Formula & System & Theory & Highest occupied level of the slab (before the step, relative to vacuum) [eV] & Lowest unoccupied level of the slab (before the step, relative to vacuum) [eV] & Change in the cell's outward dipole (with the products adsorbed, from the surface before the step) [e Å] \\
\hline
SiO$_{2}$(101) surface in the α-cristobalite phase with a silanol number of 4.9 OH/nm² (single silanols) & etch step (*O)2GeF2 + HF(g) → (*O)GeF3 + *OH (HF breaking the Ge-O back bond; once the site has reacted with 1 HF; Ge in place of the reacting Si atom), in-plane cell area of 1.63 nm² & r²SCAN+rVV10 & -8.33 & -2.11 & 0.24 \\